Simulation summary

Within LAK on r²SCAN geometries, an O atom (bonded to 1 In and 2 Zn; 2.09 Å from the defect) at an O vacancy holding two H (charge 0; as two H on metals; the missing O was bonded to 1 In, 1 Ga and 2 Zn; nearest metals Ga at 1.9 Å, Zn at 2.1 Å, Zn at 3.1 Å, In at 3.3 Å and In at 3.4 Å) in amorphous InGaZnO4 (cooled at 270 K/ps) (remark: such values missed their lab check; a learned potential made the glass; includes a lasting rearrangement of the glass) is found to have a ¹⁷O NMR quadrupolar coupling parameter C_Q of -4.52 MHz.